DFT results

We ran r2SCAN+rVV10 on a neutral indium-on-selenium antisite defect (next to 2 Cr and 2 In) in orthorhombic CrIn2Se4 in #74 (relative to the pure elements, supercell of 28 atoms) (remark: doubtful: it includes the strain energy of another functional's geometry) and found that its defect formation energy is 2.13 eV.

We ran r2SCAN+D3(BJ) on a neutral vacancy on the platinum sublattice (site 1 of 2) in trigonal HfPt4Se10 in #164 (45-atom supercell) and found that its mean radial displacement of the defect's first coordination shell (positive outward) is -0.162 Å and its max. displacement of host atoms is 0.604 Å.

We ran PET-OMat-S (machine-learned potential) on Sb substituting for Nb in TiNbCN in I41md (1 in 8) and found that its substitutional energy is 5.92 eV.

We ran TM on a neutral Y vacancy in K2YSbTe4 in P2/m (32-atom cell, from the pure elements) (remark: doubtful: it includes the strain energy of another functional's geometry) and found that its defect formation energy is 6.86 eV.

When Hf substituting for Sc in ScRhGe in Pnma (1 in 8) is calculated with vdW-DF3-opt2 (remark: doubtful: it includes the strain energy of another functional's geometry), the substitutional energy is 0.36 eV.

When monoclinic Cd4S3Te in #8 is calculated with Stillinger-Weber (force field) (remark: without LO-TO splitting), the top zone-centre optical mode is 367 cm-1.

When a tetragonal Sc3Pt2In(110) slab in #123 (d_slab = 9.3 Å) is calculated with GGA-PBEsol, the work function is 3.71 eV.

We ran r²SCAN on a sulfur substitutional on oxygen (site 2 of 8) in monoclinic HfTi2VO8 in #8 (1 in every 32 substituted) (remark: doubtful) and found that its substitutional energy is 4.31 eV.

We ran GGA-PBEsol on P substituting for N (next to 6 Nb) in ZrNb3N4 in P-6m2 (1 in 16) and found that its substitutional energy is 3.31 eV.

We ran rVV10 on an ultrathin sheet of monoclinic CdSbO2F in #11 (1-layer slab) and found that its cleavage energy Ecl is 0.96 J/m^2.

We ran GGA-PBEsol on an orthorhombic TeO2(100) slab in #46 (d_slab = 10.4 Å) (remark: doubtful: the cells may differ in a second way, such as a distortion that only some of them made, so their differences needn't come from the stated change) and found that its γ_surf is 0.43 J/m^2.

We ran r²SCAN on tetragonal MgPt5Al2 in #139 and found that its a-axis length is 4.031 Å, its c is 14.60 Å, its density is 14.76 g/cm³, its mean nearest-neighbour distance is 2.643 Å and its closest atom–atom distance is 2.574 Å.

When a lithium substitutional on manganese (next to 4 Co and 4 Mn) in cubic Mn2CoAl in #216 (1 in every 16 substituted) is calculated with vdW-DF-cx (remark: doubtful: it includes the strain energy of another functional's geometry), the substitutional energy is -0.28 eV.

We ran GGA-PBEsol on a (10-11)-oriented film of Pt2Sn5 (approx. thickness 8 Å, Ga instead of the outermost Sn) and found that its work function is 4.21 eV.

We ran optB86b-vdW on a monoclinic Ca2Zn3Al(010) slab in #8 (d_slab = 8.9 Å) (remark: doubtful: it includes the strain energy of another functional's geometry) and found that its γ_surf is 1.10 J/m^2.

We ran r²SCAN on a tetragonal NiNbO4(110) slab in #109 (d_slab = 9.3 Å) and found that its CBM depth below vacuum is 6.88 eV.

When the (110) surface of Cs2RbFeF6 in Fm-3m (6.5 Å film) is calculated with HISS, the net spin moment is 0.50 μ_B/atom.

When a (11-20)-oriented film of In4P3As (thickness ≈ 10 Å, indexed as {110} in the underlying cubic cell, Sb substituted for the outermost As) is calculated with BEEF-vdW, the CBM depth below vacuum is 4.24 eV.

We ran rVV10 on Pt4SSe4Te3 in P1 and found that its density of electronic states g(E) within roughly 0.4 eV on either side of the Fermi level is 0.344 states/eV per atom.

When a neutral gold-on-arsenic antisite defect in hexagonal Sr2Au2PAs in #187 (24-atom supercell) is calculated with SCAN+rVV10, the calculated energy of the lowest unoccupied state relative to the highest occupied state is 0.000 eV.

We ran r²SCAN on a neutral bismuth-on-molybdenum antisite defect in rhombohedral MoBiF6 in #148 (32-atom supercell) and found that its mean radial displacement of the defect's first coordination shell (positive outward) is 0.140 Å and its max. displacement of host atoms is 0.552 Å.

We ran vdW-DF2 on a manganese substitutional on iron in tetragonal FeRhNi6 in #123 (1 in every 4 substituted) and found that its density of electronic states g(E) within roughly 0.4 eV on either side of the Fermi level is 1.379 states/eV per atom, its spin polarisation of the electronic states near the Fermi level is -35.45 %, its net spin magnetisation per cell is 28.43 μ_B and its largest local spin magnetic moment μ_spin is 3.161 μ_B.

We ran SCAN on a NaCl-type KBr(001) slab (d_slab = 16.4 Å) and found that its CBM depth below vacuum is 1.15 eV. In the lab, KBr (Fm-3m) shows an electron affinity of 0.8 eV.

When an orthorhombic YPdGa2(010) slab in #63 (d_slab = 15.0 Å) is calculated with PBEsol+DMFT, the calculated E_gap is 0.00 eV.